{"formula": "α-cristobalite SiO2(101) with 4.9 single silanols per nm²", "case": "C atom (in C8H14HfNO; bonded to 3 H and O) of the adsorbed product of the step O-Hf(C5H5)(NMe2)2* + MeOH → O-Hf(C5H5)(NMe2)(OMe)* + HNMe2 (earlier: HfCp(NMe2)3 binds at O-H and loses NMe2 as HNMe2), coverage 0.61 per nm²", "xc": "PBEsol ΔSCF on r2SCAN+rVV10 geometries", "remark": "its lab check passed, but had no case like this; the product may have lower forms", "core-level C 1s binding energy (from the vacuum level of the adsorbate-free surface, calibrated to one measured line) [eV]": 291.90}
{"formula": "gas-phase dissociation HfCp2(OH)2 → HfCp(OH)2 + Cp", "xc": "ωB97M-V//ωB97X-D3(BJ)", "remark": "not checked against measurements", "bond dissociation energy at 0 K [eV]": 3.74}
{"formula": "layered hexagonal (held flat) Ga0.75Sc0.25N with Lu on 4.17% of the cation sites", "case": "stress-free, one quasi-random Ga34Sc12Lu2N48 cell", "xc": "DFT (PBEsol)", "remark": "not checked against measurements", "energy relative to the wurtzite phase [meV per formula unit]": 219.9}
{"formula": "vacuum-separated Hf0.5Zr0.5O2 (010) slab containing 6 cation layers and constructed from the monoclinic structure (space group P21/c)", "case": "Hf and Zr ordered on alternate planes, bare slab with its in-plane cell relaxed, areas taken before relaxation", "xc": "r2SCAN on r2SCAN+rVV10 geometries", "remark": "not checked against measurements", "surface energy (mean of both faces) [J/m2]": 1.43, "energy relative to the bulk monoclinic (P21/c) phase [meV per cation]": 394.9, "magnitude of the difference between its faces' vacuum levels [eV]": 0.03}
{"formula": "surface reaction CH3CH(a) → CH3(a) + CH(a) on ZrSi2(021) terminated by Si (cell with c < a < b)", "xc": "rev-vdW-DF2", "remark": "this method missed its lab check", "activation barrier from the adsorbed reactant [eV]": 1.88}
{"formula": "wurtzite AlN(0001) thin-film capacitor with its top and bottom Pd(110) electrodes shorted together", "case": "single-domain film of 8 cation layers, abrupt interfaces, fcc-Pd coherently strained to the film", "xc": "r2SCAN+rVV10", "remark": "this method missed its lab check; includes any change in the interface's bonding", "change in the electron barrier on polarization switching (pointing away from the electrode minus toward it) [eV]": 0.86, "change in the electron barrier on polarization switching (pointing away from the electrode minus toward it, scaled to a thick film) [eV]": 0.89, "effective screening length [Å]": 0.029}
{"formula": "the gas-phase reaction CH3F → CHF + H2", "xc": "optB88-vdW//ωB97M-V", "remark": "the same calculation in ωB97M-V missed its lab check on main-group barriers", "activation enthalpy at 298 K (one step) [kJ/mol]": 378.2}
{"formula": "a-Al2O3 with a surface OH coverage of 7.2 per nm²", "case": "reaction [C2H5O]* + Mo(CO)6 → [C2H5O]Mo(CO)5* + CO at a full inhibitor layer of ethanol (bound by EtOH + OH* → C2H5O* + H2O; 5.4 per nm²), less one molecule per cell,, 1.11 nm² slab cell, gas phase at 10 Pa", "xc": "transition-state theory on optB88-vdW//r2SCAN+rVV10", "remark": "not checked against measurements; one patch of a glass that a learned potential made; the slab has a lower form; with estimated vibrations", "Arrhenius activation energy of the reaction from the adsorbed state (250 °C) [eV]": 1.82, "log10 of the rate constant of the reaction from the adsorbed state in s⁻¹ (250 °C)": -4.5, "log10 of the reverse rate constant in s⁻¹ (250 °C)": 7.5, "log10 of the reaction probability per collision (250 °C)": -13.7}
{"formula": "c-In2O3", "case": "V_{In}, charge -2, spin 1/2, on the In site with 6 O at a mean 2.19 Å, about C1 symmetry, nucleus: In with 6 O at 2.07 to 2.28 Å, 2.28 Å from the atom with the most spin", "xc": "HSE06 hybrid DFT", "remark": "this charge is never the stable one; the isotropic part lacks core polarization", "principal ¹¹⁵In hyperfine value (smallest in size) [MHz]": -115, "principal ¹¹⁵In hyperfine value (middle in size) [MHz]": -117, "principal ¹¹⁵In hyperfine value (largest in size) [MHz]": -120}
{"formula": "non-crystalline InGaZnO4 formed by cooling at 270 kelvin per picosecond", "case": "Ga atom (bonded to 4 O at 1.83 to 1.89 Å) (the lower in coupling of 2 such), quenched, defect-free, sample ID 4", "xc": "LAK on r2SCAN geometries", "remark": "such values missed their lab check; a learned potential made the glass", "quadrupole coupling C_Q of ⁷¹Ga [MHz]": 11.1}
{"formula": "clean Cu(111) surface", "case": "surface Cu atom (bonded to 9 Cu, and to C of the adsorbate; 0.1 Å above the adsorbate-free surface's top heavy atom; one of 2 alike) beside the adsorbed product of the step RuCp2 → Ru(C5H5)* + C5H5*, θ = 1.14 nm⁻²", "xc": "PBEsol ΔSCF on r2SCAN+rVV10 geometries", "remark": "its lab check passed, but had no case like this; the product may have lower forms", "core-level Cu 2p3/2 binding energy (from the Fermi level, calibrated to one measured line) [eV]": 932.78, "core-level Cu 2p3/2 binding-energy shift (relative to the substrate's own line) [eV]": -0.03}
{"formula": "an O vacancy in amorphous In-Zn oxide (In:Zn = 1:5)", "case": "150-atom sample no. 5", "xc": "r2SCAN + transition-state theory", "remark": "a learned potential made the glass; not checked against measurements", "log10 of the defect's diffusivity in cm²/s (charge +2, at 100 °C)": -17.9, "log10 of the defect's diffusivity in cm²/s (charge +2, at 200 °C)": -14.2, "log10 of the defect's diffusivity in cm²/s (charge +2, at 300 °C)": -11.9, "log10 of the defect's diffusivity in cm²/s (charge +2, at 400 °C)": -10.2}
{"formula": "cyclo[C(CH(CH3)2)CH2CH2CH(CH3)CHCH] adsorbate on the (0001) surface of ruthenium", "xc": "RPBE//rev-vdW-DF2", "remark": "the same calculation in rev-vdW-DF2 missed its lab check", "formation energy (against CH4(g) and H2(g)) [eV]": 9.77}
{"formula": "CrB-type NiB", "xc": "DFT (PBEsol)", "remark": "not checked against measurements", "product ρλ of resistivity and mean free path (constant mean free path, along a) [×10⁻¹⁶ Ω m²]": 14.6, "product ρλ of resistivity and mean free path (constant mean free path, along b) [×10⁻¹⁶ Ω m²]": 10.9, "product ρλ of resistivity and mean free path (constant mean free path, along c) [×10⁻¹⁶ Ω m²]": 8.50, "product ρλ of resistivity and mean free path (constant mean free path, averaged over directions) [×10⁻¹⁶ Ω m²]": 10.8}
{"formula": "reaction Zn(NH2)(g) + e⁻ → Zn⁺(g) + NH2⁻(g) + e⁻", "xc": "PBE0-D3(BJ)//ωB97X-D3(BJ)", "remark": "not checked against measurements", "thermochemical threshold energy at 0 K [eV]": 9.81}
{"formula": "fluorinated w-ZnO(10-10) (11.9 F/nm²)", "case": "ligand transfer F* + SiCl2(CH3)2 → Cl* + SiFCl(CH3)2, which hands Cl to a top Zn atom (originally bonded to 4 F and 1 O), in-plane supercell area: 1.34 nm2", "xc": "RPBE//r2SCAN+rVV10", "remark": "not checked against measurements; the surface is metastable, as it has a lower form", "adsorption energy before reaction (negative if bound) [eV]": 0.46, "reaction energy (from the separated reactants to the separated products) [eV]": -0.83, "reaction energy (from the separated reactants to the adsorbed products, before desorption) [eV]": -0.73, "desorption energy of the gaseous product [eV]": -0.10}
{"formula": "post-reaction complex of the silylation HfF4 + SiH4 → Hf(SiH3)F3 + HF in the gas phase", "case": "spin singlet", "xc": "PW6B95-D3(BJ)//ωB97X-D3(BJ)", "remark": "not checked against measurements", "enthalpy at 298 K relative to the separated reactants [kJ/mol]": 178.3}
{"formula": "an extra Ni atom in amorphous Si3N4", "case": "mean over cells' lowest sites", "xc": "PBEsol on r2SCAN geometries", "remark": "not checked against measurements; a learned potential made the glass; the guest binds to a flaw of the glass in some cells", "transition level above valence band (+2/+1) [eV]": 0.09}
{"formula": "reactant complex of the gas-phase reaction Ru(EtCp)(dmpd) + Si(OH)(NH2)3 → Ru(OSi(NH2)3)(dmpd) + EtCpH", "case": "singlet; second reactant: a molecular model of a silanol on nitride; surface modeled: silicon nitride; EtCpH: 1-ethylcyclopentadiene, dmpd: 2,4-dimethylpentadienyl", "xc": "ωB97M-V//ωB97X-D3(BJ)", "remark": "not checked against measurements", "enthalpy at 298 K relative to the separated reactants [kJ/mol]": -35.6}
{"formula": "α-AlF3(01-12) with an added AlF3 monomer", "case": "reaction Al* + 3 F* + 2 NH3(g) → AlF3(NH3)2(g) at the added Al atom (originally bonded to 5 F), in-plane supercell area: 1.92 nm2", "xc": "RPBE//r2SCAN+rVV10", "remark": "not checked against measurements", "overall reaction energy per atom removed [eV]": -0.30}
{"formula": "a-Si3N4 surface at coverages of 4.3 nm⁻² for F and 4.3 nm⁻² for NH", "case": "HfCl4 adsorbed, 1.16 nm² periodic slab model", "xc": "transition-state theory on r2SCAN+rVV10", "remark": "not checked against measurements; one patch of a glass that a learned potential made; the slab has a lower form", "Arrhenius activation energy of molecular desorption (250 °C) [eV]": 0.86, "log10 of the prefactor of molecular desorption in s⁻¹ (250 °C)": 16.8, "log10 of the rate constant of molecular desorption in s⁻¹ (150 °C)": 6.5, "log10 of the rate constant of molecular desorption in s⁻¹ (250 °C)": 8.5, "log10 of the rate constant of molecular desorption in s⁻¹ (350 °C)": 9.8, "log10 of the rate constant of molecular desorption in s⁻¹ (450 °C)": 10.8}
{"formula": "Si", "case": "(B_{Si}–Fe_{i}) defect complex, charge 0, C3v symmetry, atom: the defect's B, with 4 Si and 1 Fe as neighbours", "xc": "r2SCAN meta-GGA", "remark": "further local modes may be missing", "single-atom (Einstein) wavenumber (stiffest axis, with all other atoms held) [cm-1]": 606, "single-atom (Einstein) wavenumber (middle axis, with all other atoms held) [cm-1]": 498, "single-atom (Einstein) wavenumber (softest axis, with all other atoms held) [cm-1]": 496}
{"formula": "baddeleyite (ZrO2)", "case": "(Al_{Zr}–F_{i}) defect complex, charge -2, on the O site with 3 Zr at 2.05 to 2.16 Å, atom: F with 3 Zr at 2.16 to 2.45 Å, 7 O at 2.39 to 2.77 Å and 1 Al at 2.74 Å, part of the defect", "xc": "PBEsol ΔSCF on r2SCAN geometries", "remark": "such values missed their lab check, which had only other elements", "core-level F 1s binding-energy shift (relative to F on O's site at charge +1) [eV]": -1.70}
{"formula": "BN", "sg": "F-43m", "case": "60° perfect dislocation, slip vector 1/2⟨110⟩ on (111), dislocation line ∥ ⟨110⟩, minimum-energy core of those found, 12 Å between the two cores of the dipole", "xc": "dielectric-dependent r2SCAN hybrid on r2SCAN geometries", "remark": "the same calculation in HSE06 missed its lab check", "highest filled level above the bulk valence band (over both cores, with a bulk gap of 6.68 eV) [eV]": 1.90, "lowest empty level above the bulk valence band (over both cores, with a bulk gap of 6.68 eV) [eV]": 4.34}